Calculated properties

a-InGaZnO4, O atom (bonded to 2 In, 1 Ga and 1 Zn; 3.80 Å from the defect) at an O vacancy holding two H (charge 0; as two H on metals; the missing O was bonded to 1 In, 1 Ga and 1 Zn; nearest metals Ga at 1.8 Å, Zn at 2.2 Å, In at 2.3 Å, Zn at 2.8 Å and Ga at 3.6 Å) by r2SCAN meta-GGA (remark: such values missed their lab check; a learned potential made the glass; includes a lasting rearrangement of the glass) → ¹⁷O quadrupolar coupling constant C_Q -3.28 MHz, quadrupole asymmetry parameter η 0.62